DFT results

crystal & space group & system & functional & remark & isotropic ²⁹Si hyperfine coupling a [MHz] & axial ²⁹Si hyperfine coupling b (A∥ = a + 2b) [MHz] \\
\hline
diamond cubic Si & Fd-3m & Zn on Si's site, charge 0, spin 1, about C3v symmetry, nucleus: Si with 4 Si at 2.35 to 2.37 Å, 3.84 Å from the atom with the most spin, mean of 6 alike & PBEsol on HSE06 geometries & the ground state is unsure; sensitive to the k-mesh; the isotropic part lacks core polarization & -2.15 & -1.79 \\